As measured, LiF (Fm-3m) has a band gap of 13.7 eV (single crystal, optical absorption). GW (G₀W₀@PBE) gives LiF a calculated Eg of 13.7 eV. PET-OMat-S (machine-learned potential) gives CoPtAgAl3 [P4mm] an elastic stiffness coefficient c44 of 60.30 GPa and a polycrystalline Poisson's ratio ν (Hill average) of 0.380.